W2HfSnS8 (space group C2/m) by PET-OMAD-S (machine-learned potential) (remark: doubtful: the cell and its end members may not have kept one structure) → enthalpy of mixing ΔH_mix from the Imma end members WSnS4 and WHfS4 -1.957 meV per atom